DFT results

Cs2KGaF6 (Fm-3m, cubic) by DFT-HSE06 => theoretical band gap E_g 8.67 eV
C14H24Si2 (C2/m), at 1.5 GPa by HSE06+D3 => theoretical band gap E_g 5.56 eV